DFT results

CoAlRuCu (space group I4/mmm, no. 139); r2SCAN+rVV10; average volume per atom 12.4 Å³/atom
PbCl4 (tetrachloroplumbane) (space group C2/c, no. 15), at 3 GPa; rev-vdW-DF2; average volume per atom 25.3 Å³/atom
GeSi10C (space group P3m1), -2% biaxial strain in the (0001) plane; GFN1-xTB (tight binding); average volume per atom 19.8 Å³/atom
YSc2In2N5 (space group Imm2, no. 44); r²SCAN; average volume per atom 12.5 Å³/atom
SrCaAu2P2 (space group Imm2, no. 44); HSE06; average volume per atom 22.0 Å³/atom
Ga7PAs6 (space group R3m, no. 160); GGA-PBEsol; average volume per atom 22.3 Å³/atom
AgCd2GaO4 (space group Pmn21); r2SCAN+D4; average volume per atom 14.7 Å³/atom
ZrTiAg (space group P4/nmm, no. 129); HSE06; average volume per atom 19.1 Å³/atom